According to r²SCAN, the (010) surface of TiIrO4 in Cmmm has a r2SCAN energy change on adsorption of H₂ without dissociation of -0.18 eV.

According to r²SCAN, the (103) surface plane of Y₃InS (yttrium indium sulfide) in Pnma, no. 62 has a r2SCAN energy change on adsorption of H₂ without dissociation of -0.21 eV.

At the r²SCAN level, the (112̄0) surface plane of Sc₃TiAs₄ (scandium titanium arsenide) in R3̄m, no. 166 shows a r2SCAN energy change on adsorption of H₂ without dissociation of -0.30 eV.

According to r²SCAN, the (10-1) surface of Ba2MnO3 in C2/c has a r2SCAN energy change on adsorption of H₂ without dissociation of -0.09 eV.

At the r²SCAN level, the (011̄11) surface plane of La₅Au₂Bi₃Sb₂ (lanthanum gold bismuth antimonide) in R3m, no. 160 shows a r2SCAN energy change on adsorption of H₂ without dissociation of -0.12 eV.

According to r²SCAN, Ge₆HfSe₆Y₁₁(102̄) in C2, no. 5 has a r2SCAN energy change on adsorption of H₂ without dissociation of -0.34 eV.

At the r²SCAN level, the (110) surface plane of MoO₂ (molybdenum oxide) in I4₁/a, no. 88 shows a r2SCAN energy change on adsorption of H₂ without dissociation of -0.42 eV.

At the r²SCAN level, the (110) surface plane of HfTaN₃ (hafnium tantalum nitride) in Pnma, no. 62 shows a r2SCAN energy change on adsorption of H₂ without dissociation of -0.09 eV.

According to r²SCAN, CoGeSe(001) in P2₁/c, no. 14 has a r2SCAN energy change on adsorption of H₂ without dissociation of -0.46 eV.

According to r²SCAN, the (101) surface of Mn2CrSbO6 in P21/c has a r2SCAN energy change on adsorption of H₂ without dissociation of -0.15 eV.

According to r²SCAN, the (100) surface of ReTcO6 in Fm-3m has a r2SCAN energy change on adsorption of H₂ without dissociation of -0.17 eV.

According to r²SCAN, the (0001) surface plane of Ni-Cu-Zn-Sn compound Ni₂Cu₃Zn₄Sn in R3m, no. 160 has a r2SCAN energy change on adsorption of H₂ without dissociation of -0.13 eV.